Computed values

- La5CoSn in P4/mmm, No. 123: BEEF-vdW density of electronic states g(E) within roughly 0.4 eV on either side of the Fermi level 1.293 states/eV per atom
- Hf3Zr2C4N in R-3m, neutral Hf vacancy (site 1 of 2), 30-atom cell: rMS-RPBEl (remark: doubtful: the cell's symmetry or starting geometry may have kept it from a lower structure) density of electronic states g(E) within roughly 0.4 eV on either side of the Fermi level 0.256 states/eV per atom
- C49 ZrSi2, Mn_Si center (next to 2 Si and 6 Zr), 1-in-36 replacement: AM05 density of electronic states g(E) within roughly 0.4 eV on either side of the Fermi level 0.265 states/eV per atom, DOS spin polarization near EF 1.81 %, cell spin magnetic moment 3.525 Bohr magnetons, maximum site-projected spin moment 3.060 Bohr magnetons
- Ba2CaIn2Sb4 in C2/m, No. 12, V_Sb^0 center (7-fold site), calculated in a cell of 36 atoms: r²SCAN density of electronic states g(E) within roughly 0.4 eV on either side of the Fermi level 0.211 states/eV per atom